Computed values

Task: estimate the MACE-MPA-0+D3(BJ) (machine-learned potential) result for the V_S⁰ defect (next to 4 Cd) in PbCd5S3Se3 in Cm (36-atom cell, μ_i = μ_i(pure element)).
Answer: formation enthalpy 2.65 eV

Q: What does rMS-RPBEl give for the V_Se⁰ defect (2-fold site) in Al5As3Se3 in Pm (33-atom cell, μ_i = μ_i(pure element)) (remark: doubtful: it includes the strain energy of another functional's geometry)?
A: The formation enthalpy is 2.13 eV.

Task: estimate the DFT (r2SCAN) result for the V_Cu⁰ defect (11-fold site) in TiCu2Al3 in Pm (24-atom cell, μ_i = μ_i(pure element)).
Answer: formation enthalpy 1.50 eV

Task: estimate the DFT (r2SCAN) result for the O_i⁰ defect in Hf2Fe7 in C2/m (hafnium-rich, 36 atoms/cell) (remark: doubtful).
Answer: formation enthalpy -3.27 eV

Task: estimate the r²SCAN+D3(BJ) result for the S_Sn⁰ defect (site 1 of 4) in ordered SnS0.75Se0.5Te0.75 in P3m1 (36-atom cell, μ_i = μ_i(pure element)).
Answer: formation enthalpy 1.31 eV

Task: estimate the DFT (r2SCAN) result for the V_Y⁰ defect (next to 12 Ni and 4 Y) in Y3HfNi8 in R3m (36-atom cell, μ_i = μ_i(pure element)).
Answer: formation enthalpy -0.20 eV

Q: What does MACE-MPA-0 (machine-learned potential) give for the V_O⁰ defect in La2Y4Sn3O2 in I4/mmm (33-atom cell, μ_i = μ_i(pure element))?
A: The formation enthalpy is 6.70 eV.

Task: estimate the PET-OMat-S (machine-learned potential) result for the Vac_Ir⁰ defect (next to 10 Ir and 2 V) in VIr8 in I4/mmm (vanadium-rich, 27 atoms/cell).
Answer: formation enthalpy 2.13 eV

Task: estimate the r²SCAN+SOC result for the Ta_Sb⁰ defect in Ti5TaSb2 in P-4m2 (32-atom cell, μ_i = μ_i(pure element)).
Answer: formation enthalpy 1.10 eV

Task: estimate the DFT (PBEsol) result for a neutral Sn vacancy (site 2 of 3) in Sn3Ge8C3 in Cm (42-atom cell, from the pure elements).
Answer: formation enthalpy 0.95 eV

Q: What does PET-MAD-S 1.6 (machine-learned potential) give for the V_Sn⁰ defect in Pd5CuSn2 in Pbam (32-atom cell, μ_i = μ_i(pure element))?
A: The formation enthalpy is 2.30 eV.

Q: What does PET-MAD-S 1.6 (machine-learned potential) give for the V_Se⁰ defect (site 6 of 7) in ordered WReS0.5Se3.5 in P1 (24-atom cell, μ_i = μ_i(pure element)) (remark: doubtful: it includes the strain energy of another functional's geometry)?
A: The formation enthalpy is 2.26 eV.

Task: estimate the optPBE-vdW result for the C_i⁰ defect in Ti5TaIn4 in P4/mmm (40-atom cell, μ_i = μ_i(pure element)) (remark: doubtful: it includes the strain energy of another functional's geometry).
Answer: formation enthalpy -1.99 eV

Q: What does DFT (PBEsol) give for a neutral O interstitial in In2AsSb in Pmc21 (32-atom cell, from the pure elements)?
A: The formation enthalpy is -1.12 eV.

Q: What does DFT (PBEsol) give for the Si_Co⁰ defect in CoIrSi4 in P4/mmm (24-atom cell, μ_i = μ_i(pure element))?
A: The formation enthalpy is 2.48 eV.

Q: What does PET-OMat-S (machine-learned potential) give for a neutral Ge vacancy (site 1 of 2) in Zr2Ge in P31m (27-atom cell, Ge-rich)?
A: The formation enthalpy is 2.79 eV.

Task: estimate the DFT-LDA result for a neutral Hf vacancy in HfPt6Ag in P4/mmm (32-atom cell, from the pure elements) (remark: doubtful: it includes the strain energy of another functional's geometry).
Answer: formation enthalpy 7.10 eV

Q: What does DFT (PBEsol) give for the V_Sb⁰ defect (site 1 of 8) in ordered In0.125Ga0.625Al0.25Sb in P1 (32-atom cell, μ_i = μ_i(pure element))?
A: The formation enthalpy is 2.60 eV.

Q: What does r²SCAN+rVV10 give for the V_F⁰ defect in Na3MoO3F3 in R3 (30-atom cell, μ_i = μ_i(pure element))?
A: The formation enthalpy is 5.59 eV.

Task: estimate the hybrid DFT (HSE06) result for a neutral Sn-on-In antisite in Ni3InSnS2 in R-3m (28-atom cell, from the pure elements) (remark: doubtful: it includes the strain energy of another functional's geometry).
Answer: formation enthalpy 0.38 eV

Task: estimate the r²SCAN+D4 result for the S_C⁰ defect in Na2CS3 in C2/c (36-atom cell, μ_i = μ_i(pure element)).
Answer: formation enthalpy -0.21 eV

Task: estimate the MS-PBEl result for a neutral Y vacancy in Y2TiPd9 in P4/mmm (24-atom cell, from the pure elements) (remark: doubtful: it includes the strain energy of another functional's geometry).
Answer: formation enthalpy 5.50 eV

Task: estimate the DFT (PBEsol) result for the V_Ti⁰ defect (next to 2 Au, 4 Nb and 2 Ti) in Ti5Nb2Au in I4/mmm (32-atom cell, μ_i = μ_i(pure element)).
Answer: formation enthalpy 1.95 eV

Q: What does PET-OMat-S+D3(BJ) (machine-learned potential) give for the In_P⁰ defect (site 5 of 5) in ordered In0.4Al0.6P in Cm (30-atom cell, μ_i = μ_i(pure element))?
A: The formation enthalpy is 3.78 eV.

Task: estimate the MS-PBEl result for a neutral Cu-on-Mg antisite (next to 1 Cu, 12 Mg and 1 Y) in Mg11YCu in C2/m (52-atom cell, from the pure elements) (remark: doubtful: it includes the strain energy of another functional's geometry).
Answer: formation enthalpy 0.31 eV

Q: What does SevenNet-l3i5 (machine-learned potential) give for the V_O⁰ defect (site 1 of 2) in ordered Ba0.125Sr0.875TiO3 in Pm-3m (40-atom cell, μ_i = μ_i(pure element))?
A: The formation enthalpy is 4.95 eV.

Task: estimate the mBEEF result for a neutral Ir interstitial in Y2IrNi3As4 in P-4m2 (30-atom cell, from the pure elements) (remark: doubtful: it includes the strain energy of another functional's geometry).
Answer: formation enthalpy 1.65 eV

Q: What does PET-OMat-S (machine-learned potential) give for a neutral Tl interstitial in NaTl2MnCl6 in I4/m (30-atom cell, from the pure elements)?
A: The formation enthalpy is -0.35 eV.

Task: estimate the r²SCAN+rVV10 result for a neutral Sc-on-In antisite (site 1 of 2) in ScIn2CrS6 in R3 (40-atom cell, from the pure elements).
Answer: formation enthalpy -3.48 eV

Q: What does DFT (r2SCAN) give for the V_Pd⁰ defect (site 5 of 5) in Pd12CuSb3 in P4/mmm (32-atom cell, μ_i = μ_i(pure element))?
A: The formation enthalpy is 0.74 eV.

Task: estimate the PET-OMat-S (machine-learned potential) result for the Sr_In⁰ defect in SrInBi2 in P4/mmm (32-atom cell, μ_i = μ_i(pure element)).
Answer: formation enthalpy -0.83 eV

Q: What does hybrid DFT (HSE06) give for a neutral Te vacancy (site 7 of 10) in MgCdZn8Te10 in P1 (40-atom cell, from the pure elements) (remark: doubtful: it includes the strain energy of another functional's geometry)?
A: The formation enthalpy is 3.33 eV.